Calculated properties

With HSE06 hybrid DFT, we obtain for CoBiO2S (Pmm2) a magnetization M of 0.0 μB per atom. Calculations on the Ag-Cu-In compound AgCu2In (P3m1) with r2SCAN meta-GGA yield a calculated bandgap of 0.0 eV.